crystal optics for second-harmonic generation (r2SCAN's bands, shifted to HSE06's gap) run on PrHfSbO6 (space group P312) finished: shortest phase-matched harmonic = 271 nm, birefringence at 1064 nm = 0.118, walk-off of the best phase-matched direction at 1064 nm = 3.3 degrees